At the DFT-LDA level, an isolated sheet of delta-GaSe (1-layer) (remark: doubtful: it includes the strain energy of another functional's geometry) shows a ΔEf of -0.5 eV per atom.
According to rev-vdW-DF2, an isolated sheet of WMoO6 in Amm2 (1-layer) has a ΔEf of -2.1 eV per atom.
At the MACE-MPA-0+D3(BJ) (machine-learned potential) level, MgCdAl3GaO8 in R3m shows a ΔEf of -2.7 eV per atom.
According to DFT (PBEsol), Y3TlZnP4 in P-43m has a ΔEf of -0.7 eV per atom.
According to DFT (PBE), an isolated sheet of HfZrSeS5 has a ΔEf of -1.2 eV per atom.
At the DFT (PBE) level, chlorargyrite (AgCl) shows a ΔEf of -0.4 eV per atom. Experiment gives it a formation enthalpy of -127 kJ/mol, or -0.6581 eV/atom (cubic, 298 K).
At the DFT (PBEsol) level, HgMg3S2Se2 in P3m1 shows a ΔEf of -1.0 eV per atom.
According to DFT (PBE), gamma-TaNO (remark: doubtful: it includes the strain energy of another functional's geometry) has a ΔEf of -2.0 eV per atom.
According to rev-vdW-DF2, MoSSe in P-3m1 (remark: doubtful: it includes the strain energy of another functional's geometry) has a ΔEf of -0.8 eV per atom.
At the DFT-LDA level, In2AlGaS6 in R3 shows a ΔEf of -0.8 eV per atom.
At the MACE-MPA-0 (machine-learned potential) level, Na3TaNb2O9 in P-3m1 shows a ΔEf of -2.6 eV per atom.
At the PET-MAD-S 1.6 (machine-learned potential) level, Hf5NbC6 in C2/m shows a ΔEf of -1.1 eV per atom.
According to DFT (PBEsol), TiV2Fe3 in P-3m1 has a ΔEf of -0.3 eV per atom.
At the LAK level, Pb2SSe in P4/mmm (remark: doubtful: it includes the strain energy of another functional's geometry) shows a ΔEf of -0.7 eV per atom.
According to PBEsol+D3, GeSiN2O in Cm (remark: doubtful: it includes the strain energy of another functional's geometry) has a ΔEf of -1.3 eV per atom.
According to r2SCAN+D4, BiSbO2Br2 in Imma has a ΔEf of -1.3 eV per atom.